Computed values

compound, space group, case, observed, theory, remark, result
NaZn2GaO4, No. 121, under biaxial strain of -1% in the (110) plane, -, r2SCAN, -, softest optical mode frequency at q = 0 (negative if unstable) 143.2 1/cm; average high-frequency dielectric constant 3.594; isotropically averaged refractive index n(λ → ∞) 1.896
SnGe8Si3, No. 156, -, -, HSE06, -, softest optical mode frequency at q = 0 (negative if unstable) 42.45 1/cm
Ta3W2Mo, No. 10, -, -, r2SCAN, -, softest optical mode frequency at q = 0 (negative if unstable) 100.7 1/cm
SnGe5C2, No. 35, -, -, LDA, -, softest optical mode frequency at q = 0 (negative if unstable) 88.78 1/cm
Cs4SSe, No. 123, -, -, PET-OMat-S (machine-learned potential), -, softest optical mode frequency at q = 0 (negative if unstable) 33.28 1/cm
SrWO4, No. 166, -, "SrWO4 (I41/a): refractive index = 1.8618 (at 589 nm, in the basal plane)", PBEsol, -, softest optical mode frequency at q = 0 (negative if unstable) -192.7 1/cm; average high-frequency dielectric constant 7.219; isotropically averaged refractive index n(λ → ∞) 2.687; birefringence Δn (ne − no) -0.540
Ir3Ga2Al, No. 123, under biaxial strain of +1.5% in the (001) plane, -, r2SCAN, -, softest optical mode frequency at q = 0 (negative if unstable) 65.64 1/cm
V4PdZn, P4/mmm, -, -, PBEsol, -, softest optical mode frequency at q = 0 (negative if unstable) 64.36 1/cm
Be4Zn2S3Se3, No. 156, -, -, PBEsol, -, softest optical mode frequency at q = 0 (negative if unstable) 46.25 1/cm; average high-frequency dielectric constant 6.042; isotropically averaged refractive index n(λ → ∞) 2.458; birefringence Δn (ne − no) 0.057
1T-NbTe2, -, under 1 GPa, -, rVV10, -, softest optical mode frequency at q = 0 (negative if unstable) 105.4 1/cm
MoPd4, I4/m, +3% biaxial strain in the (001) plane, -, SevenNet-l3i5 (machine-learned potential), -, softest optical mode frequency at q = 0 (negative if unstable) 104.7 1/cm
NaBiHf2O6, No. 146, uniaxial strain ε = +2% along [11-20], -, r2SCAN, -, softest optical mode frequency at q = 0 (negative if unstable) 91.94 1/cm; average high-frequency dielectric constant 4.605; isotropically averaged refractive index n(λ → ∞) 2.146
Li2PtO3, No. 12, -, -, PBEsol, -, softest optical mode frequency at q = 0 (negative if unstable) 147.1 1/cm; average high-frequency dielectric constant 5.466; isotropically averaged refractive index n(λ → ∞) 2.338
B2 NiAl, Pm-3m, +3% shear strain between [110] and [001], -, PBEsol, -, softest optical mode frequency at q = 0 (negative if unstable) 283.4 1/cm
TlGa3Al2P6, No. 156, -, -, PBEsol, -, softest optical mode frequency at q = 0 (negative if unstable) 34.44 1/cm
HfTiN2O, No. 107, under biaxial strain of +1.6% in the (110) plane, -, PBEsol, -, softest optical mode frequency at q = 0 (negative if unstable) 171.8 1/cm
Ti4GaSn, No. 187, -, -, PET-MAD-S 1.6 (machine-learned potential), -, softest optical mode frequency at q = 0 (negative if unstable) 75.04 1/cm
ScAuO2, No. 194, under biaxial strain of -1% in the (0001) plane, -, PBEsol, -, "softest optical mode frequency at q = 0 (negative if unstable) 47.09 1/cm; κl,avg (300 K) 11.79 W m-1 K-1; κph(300 K) perpendicular to the c axis 10.72 W m-1 K-1; phonon thermal conductivity along the c-axis at 300 K 13.92 W m-1 K-1; average κL at 300 K (isotopically pure) 11.79 W m-1 K-1"
SrAl2Se4, No. 97, -, -, PBEsol, -, "softest optical mode frequency at q = 0 (negative if unstable) 45.05 1/cm; average high-frequency dielectric constant 5.839; κl,avg (300 K) 2.033 W m-1 K-1; κph(300 K) perpendicular to the c axis 1.213 W m-1 K-1; phonon thermal conductivity along the c-axis at 300 K 3.672 W m-1 K-1; average κL at 300 K (isotopically pure) 2.064 W m-1 K-1"
Cd3Be2S4Se, No. 160, -, -, HSE06, -, softest optical mode frequency at q = 0 (negative if unstable) 26.33 1/cm
PdCu2Ga, No. 123, -, -, PBEsol, "doubtful: differences from other cells or methods may come from unequal k-meshes, smearings or other settings", softest optical mode frequency at q = 0 (negative if unstable) 130.2 1/cm
Ba3Sr3Te2Se4, C2, -, -, MACE-MPA-0+D3(BJ) (machine-learned potential), -, softest optical mode frequency at q = 0 (negative if unstable) 58.22 1/cm
PbSnS2, No. 38, -, -, vdW-DF-C09, -, softest optical mode frequency at q = 0 (negative if unstable) -38.06 1/cm
NaHf2N3, P-3m1, -0.5% biaxial strain in the (0001) plane, -, PBEsol, -, softest optical mode frequency at q = 0 (negative if unstable) 72.74 1/cm